Computed values

MS0 run on BaCa2Mg6Sb6 (space group P-31m) (remark: doubtful: it includes the strain energy of another functional's geometry) finished: formation energy = -0.76 eV/atom
rVV10 run on HfSn3S4Se4 (space group #156) finished: formation energy = -0.62 eV/atom
GGA-PBEsol run on Li4BaBi2 (space group #166) finished: formation energy = -0.71 eV/atom
SevenNet-0 (machine-learned potential) run on Ag2SiSe3 (space group #14) finished: formation energy = -0.29 eV/atom
HSE06 run on Cu2HgIn2Se3S2 (space group #8) finished: formation energy = -0.54 eV/atom
GGA-PBEsol run on LaOs2B2 (space group Fddd) finished: formation energy = -0.41 eV/atom
rev-vdW-DF2 run on Au2CdHfSe2Te2 (space group #42) (remark: doubtful: it includes the strain energy of another functional's geometry) finished: formation energy = -0.28 eV/atom
GGA-PBEsol run on SrBiBS4 (space group #12) finished: formation energy = -0.93 eV/atom